DFT results

Ca2RuSi2 (space group C2/m), (010) surface, 8.5 Å film; HSE (remark: doubtful: it includes the strain energy of another functional's geometry); surface energy 1.25 J/m2
Ca<sub>2</sub>GaAl (space group Cmcm), neutral Ga antisite on the Al site, 32-atom supercell, elemental reference states; r²SCAN+D4; formation energy -0.21 eV